Computed values

At the r2SCAN level, Mg interstitial at a perfect basal screw dislocation in hexagonal AlN (P6₃mc) (Burgers vector 1/3⟨11-20⟩, line along ⟨11-20⟩, core structure: shuffle set, in the middle of a six-membered ring, one defect per 12.4 Å of line) (remark: not checked against measurements) shows a +2/+1 charge-state transition energy at the dislocation core, referenced to the bulk valence band edge of 1.63 eV, a +1/0 charge-state transition energy at the dislocation core, referenced to the bulk valence band edge of 2.48 eV, a 0/-1 charge-state transition energy at the dislocation core, referenced to the bulk valence band edge of 4.32 eV, a (+2/0) transition level above the bulk valence band maximum for the defect in bulk material of 4.27 eV and a (0/-2) transition level above the bulk valence band maximum for the defect in bulk material of 4.89 eV.
At the r2SCAN level, the C vacancy at the Si core of the basal 90° Shockley partial in hexagonal SiC (P6₃mc) (4H polytype, Burgers vector 1/3⟨1-100⟩, line along ⟨11-20⟩, glide plane (0001), core structure: glide set, with the single-period reconstruction, one defect per 12.3 Å of line) (remark: not checked against measurements) shows a +2/+1 charge-state transition energy at the dislocation core, referenced to the bulk valence band edge of 0.61 eV, a +1/0 charge-state transition energy at the dislocation core, referenced to the bulk valence band edge of 0.85 eV, a 0/-1 charge-state transition energy at the dislocation core, referenced to the bulk valence band edge of 1.86 eV, a (+2/+1) transition level above the bulk valence band maximum for the defect in bulk material of 1.23 eV, a (+1/0) transition level above the bulk valence band maximum for the defect in bulk material of 1.44 eV and a (0/-1) transition level above the bulk valence band maximum for the defect in bulk material of 2.24 eV.
According to r2SCAN, C on Ga's site at the As core of the perfect 60° dislocation in cubic GaAs (F4̄3m) (Burgers vector 1/2⟨110⟩, line along ⟨110⟩, glide plane (111), core structure: glide set, with a 5/7 ring and a single period, one defect per 16.0 Å of line) (remark: not checked against measurements) has a (+1/0) transition level above the bulk valence band maximum for the defect in bulk material of 0.85 eV.
At the r2SCAN level, sulfur on the germanium site at the undissociated screw dislocation in cubic Ge (Fd3̄m) (Burgers vector 1/2⟨110⟩, line along ⟨110⟩, core structure: glide set, reconstructed with a double period, one defect per 16.1 Å of line) (remark: not checked against measurements) shows a (+2/+1) transition level above the bulk valence band maximum for the defect in bulk material of 0.09 eV and a (+1/0) transition level above the bulk valence band maximum for the defect in bulk material of 0.31 eV.
According to r2SCAN, interstitial Ga at the Frank partial of interstitial type in Si (Fd-3m) (Burgers vector 1/3⟨111⟩, line along ⟨110⟩, fault plane (111), core structure: 5/7 ring, with every atom fourfold, one defect per 15.4 Å of line) (remark: not checked against measurements) has a +1/0 charge-state transition energy at the dislocation core, referenced to the bulk valence band edge of 0.36 eV and a 0/-1 charge-state transition energy at the dislocation core, referenced to the bulk valence band edge of 0.37 eV.
At the HSE06 on r²SCAN geometries level, interstitial Li at the P core of the 90° Shockley partial in GaP (F-43m) (Burgers vector 1/6⟨112⟩, line along ⟨110⟩, glide plane (111), core structure: glide set, with the double-period reconstruction, one defect per 15.4 Å of line) (remark: not checked against measurements; includes the potential of a charged line, which depends on the cell) shows a +1/-1 charge-state transition energy at the dislocation core, referenced to the bulk valence band edge of 0.97 eV, a -1/-2 charge-state transition energy at the dislocation core, referenced to the bulk valence band edge of 1.24 eV and a -2/-3 charge-state transition energy at the dislocation core, referenced to the bulk valence band edge of 1.30 eV.